Computed values

Within r2SCAN, monoclinic SnCdAgLiSe₄ (Pc) (temperature: 300) is found to have a largest principal value of the r2SCAN BTE lattice thermal conductivity tensor at 300 K of 1.33 W m-1 K-1, a direction-averaged phonon thermal conductivity of the isotopically pure crystal at 300 K from the Boltzmann transport equation with r2SCAN of 1.22 W m-1 K-1, a four-phonon contribution to the total scattering rate of heat-carrying phonons at 300 K (r2SCAN) of 28 %, a Λ at κ_cum/κ_L = 0.5 (r2SCAN phonon BTE, 300 K) of 78.2 nm, an a-axis lattice thermal conductivity at 300 K (r2SCAN, phonon BTE) of 1.24 W m-1 K-1 and a b-axis κ_l at T = 300 K obtained by solving the BTE with the r²SCAN functional of 1.07 W m-1 K-1.
Within r2SCAN+rVV10, rhombohedral In₅ScO₈ (R-3m) is found to have a bulk modulus of 148 GPa.
Within harmonic phonons (r2SCAN+U, with PBEsol+U's Born charges), orthorhombic Mn₃BaO₄ (Pmmm) (element: O) is found to have a lowest q = 0 optical phonon wavenumber at the r2SCAN+U level (negative for an unstable mode) of 92 cm⁻¹, a r2SCAN+U wavenumber of the highest optical mode at Γ excluding the non-analytical term of 463 cm⁻¹, a wavenumber of the softest cell-doubling mode from r²SCAN+U (negative when imaginary) of 52 cm⁻¹, a wavenumber of the largest imaginary mode at the r²SCAN+U level (written as negative, 0 if absent) of 0 cm⁻¹, a highest r2SCAN+U phonon frequency of 544 cm⁻¹ and a centroid of the r2SCAN+U phonon DOS of 246 cm⁻¹.
tetragonal BePdSi (P4/nmm) was studied in LDA, where its crystallographic density D_x equals 6.48 g/cc, its energy above the lowest-energy combination of other phases equals 192 meV/atom and its D(E_F) equals 0.31 per eV per atom.
Within phonons at Γ and the response to a field (r2SCAN+rVV10), Sr2AuSb (Fm-3m) (temperature: 300, bands: hse06, carriers: electrons, doping: 19) is found to have a total (electronic + ionic) dielectric constant passed to AMSET of 29.1 and an effective polar optical phonon energy ħω_po of 17 meV.
HfTiNb2C2N2 (P4/mmm) (spin-orbit: if heavy) was studied in Eliashberg theory (on r2SCAN's linear response, with PBEsol's spin-orbit correction), where its ξ_clean (r²SCAN, incl. spin-orbit coupling correction, if any) equals 21 nm, its r2SCAN pairing gap variation over the Fermi surface, with spin-orbit correction if any equals 40 % and its λ × mean-squared phonon energy from r2SCAN (SOC correction included, if any) equals 1420 meV².
cubic PtMgGe (F-43m) was studied in PBEsol, where its magnetic moment per atom equals 0.00 μB per atom.
tetragonal Ni₄CoFe₃ (P4/mmm) was studied in r2SCAN, where its formation energy from the elements equals -0.10 eV per atom.
Within r2SCAN, trigonal WN₂H₂ (P-3m1) is found to have a width of the transparency window above the lowest plasmon of 0.00 eV, a width of the spectral range with hyperbolic behavior of 0.49 eV, a C* of 7, a CIE L* of 75, an a* value of 3 and a yellowness (b*) of 6.
Within r2SCAN+rVV10, Sr2Hg2Nb3O10 (I4/mmm) is found to have a crystallographic density D_x of 6.65 g/cc, an energy above the lowest-energy combination of other phases of 65 meV/atom, a cohesive energy per atom of 5.88 eV per atom and a D(E_F) of 0.04 per eV per atom.
Within r2SCAN, hexagonal IrOsRe₆ (P-6m2) is found to have a shear modulus of 227 GPa and a Young's modulus of 572 GPa.
TaV2O6 (P42/mnm) was studied in r2SCAN+U, where its formation energy from the elements equals -2.79 eV per atom.
orthorhombic Fe₂MgF₆ (Pnnm) was studied in r2SCAN+U, where its calculated energy band gap equals 3.16 eV.
NaCaLa(O2)F4 (Cm) was studied in PBEsol, where its bulk modulus equals 46 GPa.
Within r2SCAN, orthorhombic Ni₇LiO₈ (Cmmm) is found to have a formation energy from the elements of -1.27 eV per atom.
Within r2SCAN+rVV10, triclinic Ga₃OCl₅ (P-1) is found to have a shear modulus of 5 GPa and a Young's modulus of 13 GPa.